Within HSE06 (relaxed in HSE06), N_O in a-In₂O₃ (at an O site originally bonded to In at 2.06 Å, In at 2.08 Å, In at 2.19 Å, In at 2.24 Å) (remark: a learned potential made the glass; not checked against measurements, and a related check on crystals missed; the RPA puts such levels lower in energy; one site in one model) is found to have a trap depth Ec − Et (+/−) of 0.58 eV. Within hybrid DFT (HSE06), H interstitial in amorphous InGaZnO₄ (cooling rate 3 K/ps) (mean over sites) (remark: a learned potential made the glass; probably too shallow; leaves out levels buried in the valence band, so may be too shallow) is found to have an occupied Kohn–Sham level of H with respect to the conduction-band bottom at charge -1 of -1.94 eV. The Cu self-interstitial in Cu₂Al₃ (P3̄m1) was studied in DFT (r2SCAN) (remark: not checked against measurements; a lower path may exist), where its activation volume of migration along the c axis equals 2.6 Å^3, its harmonic TST attempt frequency (Vineyard) for hops along c equals 78 THz and its unstable-mode frequency (magnitude) at the saddle point for diffusion along [001] equals 1.9 THz. Within PBEsol ΔSCF on r²SCAN+rVV10 geometries, a C atom (in a molecule with no bond to the surface; bonded to 2 C and N) of intact adsorbed aniline on OH/H-terminated Si(100)-(2×1) (one of each per dimer, all OH on the same side of the dimer row) (coverage 0.85 per nm²) (remark: not checked against measurements) is found to have a shift in carbon 1s binding energy from that of carbon bonded to nitrogen and 2 carbon atoms in aniline vapour of -0.90 eV.